{"compound": "Ti5V3", "space_group": "P4/mmm, no. 123", "method": "PBEsol", "N(E) within ~0.2 eV of EF [states/eV per atom]": 1.976, "Hill shear modulus [GPa]": 30.85, "Young's modulus (Voigt–Reuss–Hill average) [GPa]": 85.94, "C11 [GPa]": 172.9, "C12 [GPa]": 121.2, "C13 [GPa]": 114.2}
{"compound": "CoGe", "space_group": "P6/mmm", "method": "r2SCAN-L", "N(E) within ~0.2 eV of EF [states/eV per atom]": 0.426}
{"compound": "Sr3S2Se", "space_group": "P-3m1, no. 164", "method": "r²SCAN", "mass density [g/cc]": 3.912, "average nearest-neighbor distance ⟨dNN⟩ [Å]": 3.051, "length of lattice vector a [Å]": 4.330, "c lattice constant [Å]": 10.61, "average distance from the Sr site to its 6 nearest neighbors [Å]": 3.063}
{"compound": "Sc4C3", "space_group": "I-43d", "method": "HISS", "calculated band-gap energy [eV]": 1.39}
{"compound": "Nb3W3Mo3Mn2Fe", "space_group": "Imm2, no. 44", "method": "r²SCAN", "remark": "doubtful", "mass density [g/cc]": 11.79, "average nearest-neighbor distance ⟨dNN⟩ [Å]": 2.687, "length of lattice vector a [Å]": 4.401, "lattice parameter b [Å]": 13.20, "c lattice constant [Å]": 6.226, "mean bond length at the Mn site for 8-fold coordination [Å]": 2.690}
{"compound": "AcHgO6I", "space_group": "P312", "system": "+3% biaxial strain in the (0001) plane", "method": "PBEsol", "strain energy [meV atom⁻¹]": 17.24, "average in-plane stress (tensile positive) [GPa]": 5.887}
{"compound": "AgF", "space_group": "P63/mmc", "system": "+2.4% biaxial strain in the (0001) plane, other dimensions held", "method": "PET-OMat-S (machine-learned potential)", "lowest zone-center optical phonon frequency (negative if imaginary) [cm^-1]": 42.43}
{"compound": "WZnAl2", "space_group": "I-4m2", "system": "+1% biaxial strain in the (001) plane", "method": "PBEsol", "N(E) within ~0.2 eV of EF [states/eV per atom]": 0.142, "strain energy [meV atom⁻¹]": 3.242, "average in-plane stress (tensile positive) [GPa]": 3.535}
{"compound": "Ca5SSe4", "space_group": "Immm", "method": "HSE06", "calculated smallest direct gap [eV]": 3.344}
{"compound": "Ta2RuV2N5", "space_group": "P3m1, no. 156", "method": "HSE06", "average volume per atom [Å3/atom]": 9.7}
{"compound": "In3Ga2AsSb4", "space_group": "R3m", "system": "-1.5% uniaxial strain along [0001]", "method": "PET-OMAD-S (machine-learned potential)", "remark": "without LO-TO splitting", "highest-frequency Γ mode without LO–TO splitting [cm^-1]": 242}
{"compound": "BaZnBiBr", "space_group": "R-3m", "method": "PET-OMAD-S (machine-learned potential)", "C44 [GPa]": 11.47, "Hill-averaged Poisson ratio": 0.329, "longitudinal wave velocity of the polycrystalline aggregate [km s⁻¹]": 2.532, "vt (polycrystal) [km s⁻¹]": 1.278, "Debye temperature from elastic constants [K]": 132.9}
{"compound": "Al4GaP3Se3", "space_group": "Pmm2, no. 25", "method": "MACE-MPA-0 (machine-learned potential)", "average volume per atom [Å3/atom]": 22.9}
{"compound": "K2MnCl4Br2", "space_group": "I4/mmm, no. 139", "system": "+2.4% biaxial strain in the (001) plane, other dimensions held", "method": "HSE06", "calculated band-gap energy [eV]": 1.40}
{"compound": "Ti2PdPtZn2In2", "space_group": "P-4m2, no. 115", "method": "MS-PBEl", "formation enthalpy [eV/atom]": -0.44}
{"compound": "LiTiPtAl", "space_group": "F-43m, no. 216", "method": "PBEsol", "lowest zone-center optical phonon frequency (negative if imaginary) [cm^-1]": 207.4, "average high-frequency dielectric constant": 20.31, "n_avg (long-wavelength limit, mean over directions)": 4.506, "extraordinary minus ordinary refractive index": 0.000}
{"compound": "GaBNAs", "space_group": "P-6m2", "system": "-0.5% biaxial strain in the (0001) plane", "method": "LDA (VWN)", "remark": "doubtful: the gap is so narrow that the bands may be crossed or inverted", "calculated band-gap energy [eV]": 0.10}
{"compound": "NiCuAl2", "space_group": "P-6m2, no. 187", "method": "MACE-MPA-0 (machine-learned potential)", "formation enthalpy [eV/atom]": -0.30}
{"compound": "ZnAl2GeO6", "space_group": "P-3m1", "method": "r2SCAN+D3(BJ)-ATM", "average volume per atom [Å3/atom]": 10.5}
{"compound": "Cu2SiO4", "space_group": "I-42d, no. 122", "system": "-0.8% biaxial strain in the (001) plane", "method": "PBEsol", "net magnetic moment μ [μB/atom]": 0.24}
{"compound": "Al5PAs4", "space_group": "I-4m2", "method": "PET-OMAD-S+D3(BJ) (machine-learned potential)", "C44 [GPa]": 49.41, "Hill-averaged Poisson ratio": 0.289, "hardness (Vickers, empirical estimate) [GPa]": 5.596, "longitudinal wave velocity of the polycrystalline aggregate [km s⁻¹]": 5.930, "vt (polycrystal) [km s⁻¹]": 3.230, "Debye temperature from elastic constants [K]": 384.2}
{"compound": "BaZn3In", "space_group": "I4mm, no. 107", "method": "HSE06", "N(E) within ~0.2 eV of EF [states/eV per atom]": 0.486}
{"compound": "Sr3CaO4", "space_group": "Cmmm, no. 65", "method": "PET-MAD-S 1.6 (machine-learned potential)", "Hill shear modulus [GPa]": 62.07, "Young's modulus (Voigt–Reuss–Hill average) [GPa]": 152.3, "Hill-averaged Poisson ratio": 0.227, "longitudinal wave velocity of the polycrystalline aggregate [km s⁻¹]": 6.151, "vt (polycrystal) [km s⁻¹]": 3.657, "Debye temperature from elastic constants [K]": 474.4}
{"compound": "PtPd5", "space_group": "P-6m2, no. 187", "method": "HSE06", "calculated band-gap energy [eV]": 0.00}
{"compound": "VWS4", "space_group": "Amm2, no. 38", "method": "rVV10", "formation enthalpy [eV/atom]": -0.94}
{"compound": "Ca2HgSSe2", "space_group": "Cmc21, no. 36", "method": "PBEsol", "vt (polycrystal) [km s⁻¹]": 1.515, "Debye temperature from elastic constants [K]": 166.4}
{"compound": "Ag4Cl3Br", "space_group": "Pm-3m, no. 221", "method": "r²SCAN", "ω_max(Γ) of the simulation cell [cm^-1]": 169.6}
{"compound": "AgAlSiTe4", "space_group": "I-4, no. 82", "method": "TASK", "calculated band-gap energy [eV]": 2.06}
{"compound": "NaCuC2", "space_group": "P4/mmm, no. 123", "system": "-2% biaxial strain in the (110) plane", "method": "r²SCAN", "average volume per atom [Å3/atom]": 16.5}
{"compound": "Sc6ZnHg2Al3", "space_group": "Cmmm, no. 65", "method": "r²SCAN", "formation enthalpy [eV/atom]": -0.48}
{"compound": "Co4Hf3V", "space_group": "Im-3m, no. 229", "method": "WC", "net magnetic moment μ [μB/atom]": 0.63}
{"compound": "InAlN2", "space_group": "Pmn21, no. 31", "system": "+0.8% uniaxial strain along [010]", "method": "PBEsol on HSE06 bands+SOC", "300 K electron mobility averaged over x, y and z [cm² V⁻¹ s⁻¹]": 640.1, "longitudinal electron mobility (parallel to stress, 300 K) [cm² V⁻¹ s⁻¹]": 768.8, "average electron mobility perpendicular to the stress at room temperature [cm² V⁻¹ s⁻¹]": 575.7, "directionally averaged hole mobility at room temperature [cm² V⁻¹ s⁻¹]": 40.44, "μh along the stress axis at room temperature [cm² V⁻¹ s⁻¹]": 8.352, "average hole mobility perpendicular to the stress at room temperature [cm² V⁻¹ s⁻¹]": 56.48}